V_Si near the SiO₂/Si(110) interface (Si side of interface 1, 6.7 Å in, site bound to 4 Si) was studied in HSE06 (remark: one site in one model; one charge is only metastable; a nearby site is lower; a lower state of another sort isn't counted; this method missed its lab check), where its (+2/+1) charge transition level above the Si VBM equals -0.25 eV, its depth of the (+2/+1) transition level below the Si conduction band edge equals 1.38 eV, its E_t − E_v (+2/+1), a-SiO₂ equals 3.30 eV and its conduction band minimum of amorphous SiO₂ minus the (+2/+1) charge transition level equals 4.17 eV. Within harmonic transition-state theory on rev-vdW-DF2, the reaction C2H4* → CH2CH* + H* on Mo(111) (remark: this method missed its lab check on barriers) is found to have a decadic logarithm of the forward rate coefficient in s⁻¹ at 200 °C of 6.7, a decadic logarithm of the forward rate coefficient in s⁻¹ at 300 °C of 7.8, a decadic logarithm of the forward rate coefficient in s⁻¹ at 400 °C of 8.5, a log10 of the backward rate constant in site⁻¹ s⁻¹ at 300 °C and unit coverages of 6.1 and a log10 of the reactive sticking coefficient at 300 °C of 0.0. Within r²SCAN ΔSCF on r²SCAN+rVV10 geometries, a Cl atom (in CH3AlCl; bonded to Al, and to Ru of the surface) of reacted AlMeCl2 (split into CH3AlCl (on Ru) and Cl (on Ru)) on pristine ruthenium (0001) substrate (adsorbate coverage of 0.99 per nm²) (remark: not checked against measurements; other products may be lower) is found to have a core-level Cl 2p3/2 binding-energy shift (relative to Cl bonded to Al in gaseous AlMeCl2, after adding the adsorbate-free surface's work function) of -2.36 eV, an initial-state part of the Cl 2p3/2 shift (relative to Cl bonded to Al in gaseous AlMeCl2, after adding the adsorbate-free surface's work function) of 0.75 eV and a final-state (screening) part of the Cl 2p3/2 shift (relative to Cl bonded to Al in gaseous AlMeCl2, after adding the adsorbate-free surface's work function) of -3.11 eV. wurtzite ZnO with Mg on 50% of the cation sites ((0001) film at +3% biaxial strain, one quasi-random Zn24Mg24O48 cell, single domain) was studied in LDA (remark: the same calculation in r2SCAN+rVV10 missed its lab check), where its effective thin-film piezoelectric coefficient d33,f (substrate-clamped, along the surface normal) equals 30.91 pm/V. the electron-attachment-induced cleavage of vapor-phase MoCl₅(AsH₃) into neutral MoCl₄(AsH₃) and the atomic chlorine anion was studied in ωB97M-V//ωB97X-D3(BJ) (remark: not checked against measurements), where its thermodynamic threshold energy at 0 K equals -1.97 eV. A defect pair of a substitutional oxygen impurity at the sulfur site and a substitutional chlorine impurity at the sulfur site in molybdenite (MoS₂) (P6₃/mmc, No. 194) (2H polytype, at the measured lattice, charge +1, atom: Mo with 1 O at 2.05 Å, 4 S at 2.39 Å and 1 Cl at 2.48 Å, 2.1 Å from the defect) was studied in r2SCAN, where its QTAIM atomic charge of Mo in the ground state equals 1.40 e and its defect-induced change in the Bader charge on molybdenum equals 0.14 e. Sb-doped β-Ga₂O₃ (C2/m, 4.17% of Ga sites substituted, 1.6×10²¹ cm⁻³) (periodic neutral impurity centers of C_1h symmetry, 6 O in the first coordination shell, pristine r2SCAN lattice vectors, non-SOC calculation) was studied in LAK on r²SCAN geometries (remark: not checked against measurements; another form is close in energy, and other methods may prefer it), where its VBM energy of the doped crystal relative to the pristine VBM, after alignment at the host cores equals -0.028 eV, its VBM spectral weight equals 94 % and its antimony character of the valence band edge equals 0.2 %. Within r²SCAN with semicore states, a Ga atom (bonded to 5 O at 1.80 to 2.21 Å) in a-InGaO (In:Ga = 1:1) (quenched structure 4, no defects) (remark: such values missed their lab check; a learned potential made the glass) is found to have a C_Q(⁷¹Ga) of 28.7 MHz. Within r2SCAN, an In atom (bonded to 6 O; 3.93 Å from the defect) at an O vacancy (charge +2; the missing O was bonded to 3 In and 1 Zn; nearest metals In at 2.4 Å, In at 2.4 Å, In at 2.5 Å, Zn at 2.5 Å and Zn at 3.2 Å) in amorphous multicomponent oxide with In, Ga and Zn cations in a mole ratio of 4:1:1 (remark: not checked against measurements; a learned potential made the glass; without the cell's charged background, about 0.2 eV higher per unit of positive charge; with the core hole its sign may differ) is found to have a ΔE_B(In 1s, initial state) with respect to the pristine-film In average of -0.06 eV and an initial-state ΔBE(In 1s) vs. the same atom without the defect of 0.09 eV. A Zn atom (with a share of the trapped electrons; neighbours O at 1.93 and 2.04 Å; nearest metal Zn at 2.48 Å; 2.03 Å from the defect) at an O vacancy holding one H (charge -1; as H on metal; the missing O was bonded to 1 In and 3 Zn; nearest metals Zn at 1.9 Å, Zn at 2.0 Å, Zn at 2.1 Å, In at 2.1 Å and Zn at 3.0 Å) in a-InZnO (In:Zn = 1:3) was studied in r2SCAN (remark: not checked against measurements; a learned potential made the glass; it may ionize in a larger cell; metals trap two of the electrons, and in HSE06 such forms are almost never as stable as charge +1; without the cell's charged background, about 0.2 eV higher per unit of positive charge; with the core hole its sign may differ), where its ΔE_B(Zn 1s, initial state) with respect to the pristine-film Zn average equals 1.21 eV and its initial-state ΔBE(Zn 1s) vs. the same atom without the defect equals 1.14 eV. gaseous RuH(OSiH2OSiH2OH)(chd)(CO)2 (chd: 1,3-cyclohexadiene) was studied in ωB97X-D3(BJ), where its μ_tot equals 4.31 D. the gas-phase reaction Si(CH3)3(OCH3) + Si(CH3)(OSiH3)3 → Si(CH3)4 + Si(OCH3)(OSiH3)3 (second reactant: a molecular model of a methyl; surface modeled: a low-k organosilicate) was studied in ωB97X-D3(BJ), where its Δ_rS(298 K, 1 bar) equals -3.1 J/(mol K) and its ΣZPE(products) − ΣZPE(reactants) equals -0.5 kJ/mol.